periodic (110) heterostructure of alternating SrTiO3 and CaTiO3 perovskite layers, 3 and 1 cation planes in turn, stress-free, space group Pnc2, pseudocubic axes a ≤ b | PBEsol on r2SCAN+rVV10 geometries (remark: not checked against measurements) | site-averaged aa component of the Sr Born effective charge tensor: 2.52 e | average Born dynamical charge of Sr along b: 2.52 e | mean Sr Born charge Z* parallel to the c axis: 2.58 e | site-averaged aa component of the Ca Born effective charge tensor: 2.53 e | average Born dynamical charge of Ca along b: 2.53 e | mean Ca Born charge Z* parallel to the c axis: 2.56 e
(Na, Nb) co-substituted perovskite SrTiO3 (1 Na on Sr sites and 1 Nb on Ti sites per 8 formula units), single SQS realization, lattice and atoms fully relaxed at zero pressure, Cm, axes apc ≤ bpc ≤ cpc | PBEsol on r2SCAN+rVV10 geometries (remark: not checked against measurements) | site-averaged aa component of the Sr Born effective charge tensor: 2.53 e | average Born dynamical charge of Sr along b: 2.53 e | mean Sr Born charge Z* parallel to the c axis: 2.53 e | site-averaged aa component of the Na Born effective charge tensor: 1.14 e | average Born dynamical charge of Na along b: 1.17 e | mean Na Born charge Z* parallel to the c axis: 1.17 e
Ruddlesden-Popper Sr4Ti3O10 in which La occupies 2 of the Sr sites and Sc occupies 2 of the Ti sites in each 2-formula-unit cell, lowest-energy configuration located, stress-free cell, space-group symmetry P1, ideal RP axes chosen with a ≤ b | PBEsol on r2SCAN+rVV10 geometries (remark: not checked against measurements; the Ruddlesden-Popper cell can't hold tilts that may lower it) | site-averaged aa component of the Sr Born effective charge tensor: 2.41 e | average Born dynamical charge of Sr along b: 2.42 e | mean Sr Born charge Z* parallel to the c axis: 2.86 e | site-averaged aa component of the La Born effective charge tensor: 4.13 e | average Born dynamical charge of La along b: 4.23 e | mean La Born charge Z* parallel to the c axis: 3.88 e